First-principles data

Formula & Symmetry & Theory & Remark & ⟨d⟩ from the Cu site to its 3 NNs [Å] \\
\hline
Cu2CdGeO4 & P-3m1 & PBE+D3(BJ) & doubtful & 2.047 \\